First-principles data

triclinic ordered Ga1.75Al0.25O3 [P-1, #2]; r²SCAN; density: 5.68 g/cc; energy relative to the most stable decomposition products: 2 meV atom⁻¹; atomisation energy per atom: 5.12 eV per atom
MnCrHfO7 [P-3]; r2SCAN+U+rVV10; density: 5.40 g/cc
triclinic titanium sulfide Ti15S28 [P-1, #2]; r2SCAN+rVV10; density: 3.32 g/cc; energy relative to the most stable decomposition products: -1 meV atom⁻¹; atomisation energy per atom: 5.27 eV per atom; density of states at the Fermi level: 0.37 per eV per atom
LaInTe [P4/nmm]; r2SCAN+rVV10; density: 6.88 g/cc; energy relative to the most stable decomposition products: 149 meV atom⁻¹; atomisation energy per atom: 4.29 eV per atom; density of states at the Fermi level: 0.77 per eV per atom
Ca23ZrW7PoO48 [P-1]; r2SCANh; density: 5.26 g/cc
Fe5Ga2B2 [Cmce]; r²SCAN; density: 7.50 g/cc; energy relative to the most stable decomposition products: 74 meV atom⁻¹; atomisation energy per atom: 4.72 eV per atom; density of states at the Fermi level: 0.42 per eV per atom
sudburyite (PdSb); r2SCAN+rVV10; density: 9.31 g/cc; energy relative to the most stable decomposition products: -28 meV atom⁻¹; atomisation energy per atom: 4.05 eV per atom; density of states at the Fermi level: 0.40 per eV per atom [measured: density = 9.37 g/cm³ (sudburyite, directly measured)]
HoPdSb [P63mc]; r²SCAN; density: 9.82 g/cc; energy relative to the most stable decomposition products: 67 meV atom⁻¹; density of states at the Fermi level: 0.08 per eV per atom
tetragonal Ca5Si2Sb [I4/mcm, #140]; r²SCAN; density: 2.83 g/cc; energy relative to the most stable decomposition products: -31 meV atom⁻¹; atomisation energy per atom: 3.60 eV per atom; density of states at the Fermi level: 0.07 per eV per atom
langbeinite-type Rb2Ni2(SO4)3; r2SCAN+U; density: 3.90 g/cc; energy relative to the most stable decomposition products: -10 meV atom⁻¹
monoclinic Si3CO4 [C2/c, #15]; r²SCAN; density: 2.45 g/cc; energy relative to the most stable decomposition products: 39 meV atom⁻¹; atomisation energy per atom: 6.42 eV per atom
trigonal molybdenum osmium iridium nitride Mo2OsIr2N [P3m1, #156]; r²SCAN; density: 16.61 g/cc; energy relative to the most stable decomposition products: 109 meV atom⁻¹; atomisation energy per atom: 6.69 eV per atom; density of states at the Fermi level: 0.43 per eV per atom
cubic Tm-Co-Ni compound Tm15Co16Ni17 [F-43m, #216]; r²SCAN; density: 10.67 g/cc; energy relative to the most stable decomposition products: 31 meV atom⁻¹; density of states at the Fermi level: 0.63 per eV per atom
hexagonal zirconium oxide Zr3O [P6322, #182]; r²SCAN; density: 6.70 g/cc; energy relative to the most stable decomposition products: 7 meV atom⁻¹; atomisation energy per atom: 6.49 eV per atom; density of states at the Fermi level: 0.69 per eV per atom
NdRuSi2 [P21/m]; r²SCAN; density: 6.77 g/cc; energy relative to the most stable decomposition products: -32 meV atom⁻¹; density of states at the Fermi level: 0.39 per eV per atom
monoclinic Th3TeO8 [Cm, #8]; r2SCAN+rVV10; density: 9.22 g/cc; energy relative to the most stable decomposition products: 80 meV atom⁻¹; atomisation energy per atom: 7.09 eV per atom
orthorhombic Sr4(CN2)N2 [Pnma, #62]; r2SCAN+rVV10; density: 4.20 g/cc; energy relative to the most stable decomposition products: -12 meV atom⁻¹; atomisation energy per atom: 4.75 eV per atom
tetragonal uranium cobalt boride UCo4B4 [P42/nmc, #137]; r²SCAN; density: 9.78 g/cc; energy relative to the most stable decomposition products: 18 meV atom⁻¹; atomisation energy per atom: 5.80 eV per atom; density of states at the Fermi level: 0.46 per eV per atom [measured: density = 9.39 g/cm³ (CeCo4B4 type, X-ray diffraction)]
monoclinic GdCu8Mg3Si4PTe3Se12 [Pm, #6]; r²SCAN; density: 4.97 g/cc; energy relative to the most stable decomposition products: 91 meV atom⁻¹; atomisation energy per atom: 3.69 eV per atom
spinel CdIn2Se4; r²SCAN; density: 5.84 g/cc; energy relative to the most stable decomposition products: 19 meV atom⁻¹; atomisation energy per atom: 3.00 eV per atom [measured: CdIn2Se4 (tetragonal pseudocubic, P-42m): density = 5.54 g/cm³]
Mg3Be2Mo2N6 [P-3m1]; r²SCAN; density: 5.30 g/cc; energy relative to the most stable decomposition products: 0 meV atom⁻¹; atomisation energy per atom: 5.18 eV per atom
ZnCrO4 [Cmcm]; r2SCAN+rVV10; density: 4.28 g/cc; energy relative to the most stable decomposition products: -59 meV atom⁻¹; atomisation energy per atom: 4.59 eV per atom
triclinic barium hafnium nitride Ba4HfN4 [P-1, #2]; r²SCAN; density: 6.46 g/cc; energy relative to the most stable decomposition products: 17 meV atom⁻¹; atomisation energy per atom: 4.78 eV per atom
Ga3IO8 [Cmmm]; optB86b-vdW; density: 6.04 g/cc; energy relative to the most stable decomposition products: 32 meV atom⁻¹